formula; symmetry; functional; mh* (harmonic average over directions) [m0]
Hg₃Zn₂CdS₃Se₃; Cm; DFT (r2SCAN); 0.156